First-principles data

Q: What does r2SCAN give for intermetallic Pd9GaSn2 (I4mm)?
A: The density is 11.24 g/cc, the energy above the lowest-energy combination of other phases is 25 meV per atom, the cohesive energy per atom is 4.33 eV/atom and the electronic DOS g(EF) is 0.38 per eV per atom.

Q: What does r2SCAN give for intermetallic CeCo3Cu2 (P6/mmm)?
A: The K0 is 131 GPa.

Q: What does r2SCAN give for the (11-22) surface plane of Zr2O (zirconium oxide) (P312) (remark: on (11−22), next to Zr)?
A: The dissociation barrier of adsorbed H2 (r2SCAN) is 0.10 eV, the adsorption energy ΔE_ads of H2 dissociated into neighboring fragments, calculated with r2SCAN is -1.74 eV and the r2SCAN saddle-point energy for H2 dissociation is -0.37 eV.

Q: What does r2SCAN give for Pd8Al2Sb (palladium aluminum antimonide) (C2/m)?
A: The net magnetization is 0.00 μB per atom.

Task: estimate the HSE06 result for Bi7O6F9 (Aem2).
Answer: computed minimum vertical gap between the valence and conduction bands 4.36 eV

Q: What does r2SCAN give for PmIr2P2 (promethium iridium phosphide) (P4/nmm)?
A: The atomic volume is 16.5 A^3/atom.

Q: What does r2SCAN give for the (111) surface of CsCl-type LiAg (Pm-3m)?
A: The specific surface energy is 0.78 J m⁻².

Task: estimate the r2SCAN result for PdAsS (P2_13).
Answer: E_f -0.41 eV/atom

Q: What does r²SCAN+rVV10 give for MgZn2S3 (magnesium zinc sulfide) (Cc)?
A: The density is 3.41 g/cc, the energy above the lowest-energy combination of other phases is 31 meV per atom and the cohesive energy per atom is 3.59 eV/atom.

Task: estimate the r²SCAN+U result for Ca5Y3Mn3Ti5O24 (P1).
Answer: atomic volume 11.2 A^3/atom

Task: estimate the r2SCAN result for intermetallic MnFeAl (P6_3/mmc).
Answer: atomic volume 13.3 A^3/atom

Task: estimate the HSE06+D3 result for CdPd7Se16O40 (P-1).
Answer: computed bandgap energy 3.04 eV